First-principles data

Cd3F2Br4 [I4/mmm], under an applied pressure of 1.5 GPa | PBE | unit-cell edge length a: 7.947 Å | unit cell dimension c: 8.547 Å | density ρ: 4.275 g/cm³ | mean nearest-neighbor separation: 2.440 Å | first-shell Cd bond distance (max.): 2.683 Å | relative volume change: -5.014 %